## CaRuGe3 (space group Pm-3n), (210) surface
r2SCAN results
surface energy: 1.09 J/m2

## Be3TeSe2 (space group No. 119)
r2SCAN results
electronic permittivity by r2SCAN: 6.08

## PtHfS4 (space group No. 164)
r²SCAN+rVV10 results
density: 6.74 g/cm³
energy above competing phases: 6 meV/atom
cohesive energy: 5.30 eV/atom

## CsAsS2 (space group No. 12)
r²SCAN+rVV10 results
energy of formation: -0.73 eV/atom

## cubic antiperovskite Ba3SbN (space group Pm-3m)
r2SCAN results
density: 5.43 g/cm³
cohesive energy: 3.71 eV/atom

## Au3TaTe4 (space group No. 215)
r²SCAN+rVV10 results
bulk modulus: 32 GPa

## YSe2 (space group No. 71)
HSE06 results
theoretical band gap: 1.06 eV

## PbTh2O5 (space group No. 129)
HSE06 results
volume: 16.4 Å³/atom

## Cd5(SH)2S3BrCl (space group No. 36)
HSE06+D3 results
theoretical least direct gap: 2.88 eV
theoretical band gap with spin-orbit coupling: 2.87 eV
density: 4.21 g/cm³
energy above competing phases: 22 meV/atom

## Ba2Bi2O5 (space group No. 147)
r2SCAN results
net moment: 0.00 μB/atom

## BaYScTe4 (space group No. 62)
r2SCAN results
theoretical band gap: 0.95 eV

## VTc2Ga (space group Fm-3m), (210) surface
r²SCAN+rVV10 results
work function: 4.42 eV